- a Ga vacancy near the interface of pseudomorphic Al0.5Ga0.5N on GaN(0001), 1.6 Å into the GaN from interface 2, the N face, (000-1), of GaN against Al0.5Ga0.5N, at a site bonded to 4 N: HSE06 (remark: one site in one model; a metastable level; the defect moves or rebonds away from this site; a broken-symmetry spin state; this method missed its lab check) defect transition level (+2/+1) above EV of GaN 0.80 eV, (+2/+1) charge transition level below the CBM of GaN 2.41 eV, defect transition level (+2/+1) above EV of Al0.5Ga0.5N 1.11 eV, (+2/+1) charge transition level below the CBM of Al0.5Ga0.5N 3.04 eV
- an O vacancy near the interface of Al2SiO5 on GaN(0001), 4.8 Å into the amorphous Al2SiO5 from interface 2, the N face, (000-1), of GaN against Al2SiO5, at a site bonded to 3 Al: TASK (remark: one site in one model; one charge is only metastable; includes a wider rearrangement of the stack; not converged with the cell's size; a lower structure may be missing; the same calculation in HSE06 missed its lab check) defect transition level (+2/+1) above EV of GaN 5.09 eV, defect transition level (+2/0) above EV of GaN 3.88 eV
- V_O–H pair near the SiO2/GaN heterointerface on the polar faces, amorphous SiO2 on GaN(0001) (Ga face), interface no. 1, 5.8 Å from the interface into the SiO2: r2SCAN (remark: one site in one model; the passivant doesn't stay bonded at the defect; the defect moves or rebonds away from this site; the same calculation in HSE06 missed its lab check) defect transition level (+3/+1) above EV of GaN 1.35 eV
- an N dangling bond (backed by three Ga) near the interface of HfO2 on GaN(0001), 1.3 Å into the GaN from interface 2, the N face, (000-1), of GaN against HfO2: HSE06 (remark: one site in one model; this method failed its lab check on Si and SiC) defect transition level (0/-1) above EV of GaN 1.14 eV
- V_N near the interfaces of Si3N4 on polar-terminated GaN, at a depth of 6.0 Å in GaN, measured from interface 2 between its N face (000-1) and Si3N4: r2SCAN (remark: one site in one model; one charge is only metastable; the same calculation in HSE06 missed its lab check) defect transition level (+1/0) above EV of GaN 2.42 eV, defect transition level (0/-1) above EV of GaN 2.60 eV
- an Al vacancy near the interface of pseudomorphic Al0.25Ga0.75N on GaN(0001), 6.1 Å into the Al0.25Ga0.75N from interface 2, the N face, (000-1), of GaN against Al0.25Ga0.75N, at a site bonded to 4 N: TASK (remark: one site in one model; the same calculation in HSE06 missed its lab check) defect transition level (0/-1) above EV of GaN 0.85 eV, defect transition level (-1/-2) above EV of GaN 1.26 eV, defect transition level (-2/-3) above EV of GaN 1.60 eV
- C on Ga's site with added H near the interface of Al2O3 on GaN(0001), 3.3 Å into the GaN from interface 1, the Ga face, (0001), of GaN against Al2O3: HSE06 (remark: one site in one model; one charge is only metastable; the passivant doesn't stay bonded at the defect; includes a wider rearrangement of the stack; involves a charge at which the stack's own anions bond to each other; this method missed its lab check) defect transition level (+5/+4) above EV of GaN -0.33 eV